Ti3SiC2 in P63/mmc, Mg on Si's site by r2SCAN -> μ(Mg) 0 μ_B, defect relaxation volume 7.1 Å³, closest Mg-Ti contact 2.78 angstrom, closest Mg-Si contact 2.96 angstrom